DFT results

formula, space group, system, functional, average nearest-neighbor distance [Å], slab thickness between the outermost nuclei [Å], closest atom–atom distance [Å]
Cu4ZrS4, I-42m, "(001) face, 16.0 Å thick film", HSE06 hybrid DFT, 2.341, 13.57, 2.268